According to r²SCAN, a Ga atom (neighbours O at 1.85, 1.87, 1.96 and 2.06 Å; H at 1.67 Å; nearest metal Zn at 2.82 Å; 1.67 Å from the defect) at interstitial H (charge -1; as H on metal; nearest metals Ga at 1.7 Å, Ga at 1.8 Å, Ga at 2.5 Å, In at 2.8 Å and Ga at 3.2 Å) in melt-quenched amorphous InGaZnO4 (quench rate 270 K/ps) (remark: not checked against measurements; a learned potential made the glass; usually not the lowest form at this charge; includes a lasting rearrangement of the glass; without the cell's charged background, about 0.2 eV higher per unit of positive charge; with the core hole its sign may differ) has an initial-state Ga 1s binding-energy shift (relative to its element's mean in the defect-free film) of -0.41 eV and an initial-state Ga 1s binding-energy shift (relative to the same atom without the defect) of -0.14 eV.
At the r²SCAN level, a Ga atom (bonded to 5 O; to 4 O without the defect; 3.97 Å from the defect) at an O vacancy holding one H (charge -1; as H on metal; the missing O was bonded to 3 Ga; nearest metals Ga at 1.1 Å, Ga at 1.6 Å, Ga at 2.5 Å, Ga at 3.1 Å and Ga at 3.4 Å) in amorphous Ga2O3 (remark: not checked against measurements; a learned potential made the glass; metals trap two of the electrons, and in HSE06 such forms are almost never as stable as charge +1; without the cell's charged background, about 0.2 eV higher per unit of positive charge; with the core hole its sign may differ) shows an initial-state Ga 1s binding-energy shift (relative to its element's mean in the defect-free film) of -0.18 eV and an initial-state Ga 1s binding-energy shift (relative to the same atom without the defect) of -0.12 eV.
At the r²SCAN level, a Ga atom (bonded to 4 O; 3.93 Å from the defect) at an O vacancy (charge +2; the missing O was bonded to 2 In and 1 Ga; nearest metals In at 2.2 Å, In at 2.2 Å, Ga at 2.3 Å, Ga at 3.5 Å and Ga at 3.5 Å) in a-In-Ga-O (cation ratio In:Ga = 1:1) (remark: not checked against measurements; a learned potential made the glass; without the cell's charged background, about 0.2 eV higher per unit of positive charge; with the core hole its sign may differ) shows an initial-state Ga 1s binding-energy shift (relative to its element's mean in the defect-free film) of 0.04 eV and an initial-state Ga 1s binding-energy shift (relative to the same atom without the defect) of 0.06 eV.
At the r²SCAN level, a Ga atom (bonded to 4 O; to 5 O without the defect; 2.25 Å from the defect) at an O vacancy (charge 0; the missing O was bonded to 1 In and 3 Ga; nearest metals In at 1.8 Å, Ga at 2.0 Å, Ga at 2.3 Å, Ga at 2.3 Å and Zn at 3.5 Å) in amorphous In-Ga-Zn oxide (In:Ga:Zn = 2:3:1) (remark: not checked against measurements; a learned potential made the glass; with the core hole its sign may differ) shows an initial-state Ga 1s binding-energy shift (relative to its element's mean in the defect-free film) of 0.07 eV and an initial-state Ga 1s binding-energy shift (relative to the same atom without the defect) of 0.26 eV.
According to r²SCAN, a Ga atom (bonded to 4 O; 3.49 Å from the defect) at interstitial H (charge +1; as a hydroxyl; nearest metals Zn at 2.5 Å, Zn at 2.7 Å, Zn at 2.8 Å, Ga at 2.8 Å and Ga at 3.1 Å) in a-Ga-Zn-O (cation ratio Ga:Zn = 1:2) (remark: not checked against measurements; a learned potential made the glass; includes a lasting rearrangement of the glass; without the cell's charged background, about 0.2 eV higher per unit of positive charge; with the core hole its sign may differ) has an initial-state Ga 1s binding-energy shift (relative to its element's mean in the defect-free film) of -0.12 eV and an initial-state Ga 1s binding-energy shift (relative to the same atom without the defect) of 0.12 eV.
According to r²SCAN, a Ga atom (bonded to 4 O; 3.97 Å from the defect) at an O vacancy holding two H (charge +2; as one H on metal and a hydroxyl; the missing O was bonded to 3 Ga; nearest metals Ga at 1.8 Å, Ga at 1.9 Å, Ga at 2.2 Å, Ga at 3.4 Å and Ga at 3.7 Å) in amorphous Ga-Zn oxide (Ga:Zn = 5:1) (remark: not checked against measurements; a learned potential made the glass; without the cell's charged background, about 0.2 eV higher per unit of positive charge; with the core hole its sign may differ) has an initial-state Ga 1s binding-energy shift (relative to its element's mean in the defect-free film) of -0.37 eV and an initial-state Ga 1s binding-energy shift (relative to the same atom without the defect) of 0.24 eV.
According to r²SCAN, a Ga atom (bonded to 4 O; to 5 O without the defect; 2.31 Å from the defect) at an O vacancy (charge 0; the missing O was bonded to 3 Ga; nearest metals Ga at 1.4 Å, Ga at 1.6 Å, Ga at 2.3 Å, Zn at 3.2 Å and Ga at 3.3 Å) in a-Ga-Zn-O (cation ratio Ga:Zn = 2:1) (remark: not checked against measurements; a learned potential made the glass; with the core hole its sign may differ) has an initial-state Ga 1s binding-energy shift (relative to its element's mean in the defect-free film) of 0.33 eV and an initial-state Ga 1s binding-energy shift (relative to the same atom without the defect) of 0.35 eV.
At the r²SCAN level, a Ga atom (bonded to 4 O; 2.43 Å from the defect) at interstitial H (charge +1; as a hydroxyl; nearest metals Ga at 2.4 Å, In at 2.6 Å, In at 2.6 Å, Zn at 2.7 Å and In at 2.8 Å) in In-Ga-Zn oxide (amorphous, 3:1:2 metal atomic ratio) (remark: not checked against measurements; a learned potential made the glass; without the cell's charged background, about 0.2 eV higher per unit of positive charge; with the core hole its sign may differ) shows an initial-state Ga 1s binding-energy shift (relative to its element's mean in the defect-free film) of 0.38 eV and an initial-state Ga 1s binding-energy shift (relative to the same atom without the defect) of 0.28 eV.
According to r²SCAN, a Ga atom (bonded to 4 O; 3.26 Å from the defect) at interstitial H (charge +1; as a hydroxyl; nearest metals Ga at 2.5 Å, In at 2.6 Å, Zn at 2.7 Å, Ga at 2.9 Å and Ga at 3.3 Å) in amorphous In-Ga-Zn oxide (In:Ga:Zn = 1:3:2) (remark: not checked against measurements; a learned potential made the glass; without the cell's charged background, about 0.2 eV higher per unit of positive charge; with the core hole its sign may differ) has an initial-state Ga 1s binding-energy shift (relative to its element's mean in the defect-free film) of -0.15 eV and an initial-state Ga 1s binding-energy shift (relative to the same atom without the defect) of 0.10 eV.
At the r²SCAN level, a Ga atom (bonded to 5 O; 2.47 Å from the defect) at interstitial H (charge -1; as H on metal; nearest metals Ga at 1.7 Å, In at 2.3 Å, Ga at 2.5 Å, In at 2.8 Å and In at 3.1 Å) in a-In-Ga-O (cation ratio In:Ga = 1:5) (remark: not checked against measurements; a learned potential made the glass; usually not the lowest form at this charge; without the cell's charged background, about 0.2 eV higher per unit of positive charge; with the core hole its sign may differ) shows an initial-state Ga 1s binding-energy shift (relative to its element's mean in the defect-free film) of -0.52 eV and an initial-state Ga 1s binding-energy shift (relative to the same atom without the defect) of -0.09 eV.
According to r²SCAN, a Ga atom (neighbours O at 1.83, 1.84, 1.93, 1.96 and 2.20 Å; nearest metal Ga at 3.01 Å; 2.26 Å from the defect) at interstitial H (charge +1; as a hydroxyl; nearest metals Ga at 2.3 Å, Zn at 2.4 Å, Ga at 2.5 Å, Zn at 2.7 Å and Ga at 2.9 Å) in In-Ga-Zn oxide (amorphous, 1:2:1 metal atomic ratio) (remark: not checked against measurements; a learned potential made the glass; without the cell's charged background, about 0.2 eV higher per unit of positive charge; with the core hole its sign may differ) has an initial-state Ga 1s binding-energy shift (relative to its element's mean in the defect-free film) of 0.18 eV and an initial-state Ga 1s binding-energy shift (relative to the same atom without the defect) of 0.48 eV.
According to r²SCAN, a Ga atom (bonded to 4 O; 2.12 Å from the defect) at an O vacancy (charge +2; the missing O was bonded to 1 Ga and 2 Zn; nearest metals Zn at 2.0 Å, Ga at 2.1 Å, Zn at 2.3 Å, In at 3.5 Å and Ga at 3.6 Å) in In-Ga-Zn oxide (amorphous, 4:2:3 metal atomic ratio) (remark: not checked against measurements; a learned potential made the glass; without the cell's charged background, about 0.2 eV higher per unit of positive charge; with the core hole its sign may differ) has an initial-state Ga 1s binding-energy shift (relative to its element's mean in the defect-free film) of 0.40 eV and an initial-state Ga 1s binding-energy shift (relative to the same atom without the defect) of 0.37 eV.
According to r²SCAN, a Ga atom (bonded to 4 O; 3.84 Å from the defect) at an O vacancy holding one H (charge +1; as H on metal; the missing O was bonded to 3 In and 1 Zn; nearest metals In at 2.0 Å, In at 2.2 Å, Zn at 2.3 Å, In at 2.4 Å and Zn at 3.2 Å) in In-Ga-Zn oxide (amorphous, 4:1:1 metal atomic ratio) (remark: not checked against measurements; a learned potential made the glass; without the cell's charged background, about 0.2 eV higher per unit of positive charge; with the core hole its sign may differ) has an initial-state Ga 1s binding-energy shift (relative to its element's mean in the defect-free film) of 0.28 eV and an initial-state Ga 1s binding-energy shift (relative to the same atom without the defect) of 0.06 eV.
At the r²SCAN level, a Ga atom (bonded to 4 O; 2.33 Å from the defect) at interstitial H (charge +1; as a hydroxyl; nearest metals Ga at 2.3 Å, Ga at 2.3 Å, Zn at 2.7 Å, In at 2.8 Å and Zn at 3.0 Å) in amorphous In-Ga-Zn oxide (In:Ga:Zn = 2:1:2) (remark: not checked against measurements; a learned potential made the glass; without the cell's charged background, about 0.2 eV higher per unit of positive charge; with the core hole its sign may differ) shows an initial-state Ga 1s binding-energy shift (relative to its element's mean in the defect-free film) of 0.42 eV and an initial-state Ga 1s binding-energy shift (relative to the same atom without the defect) of 0.17 eV.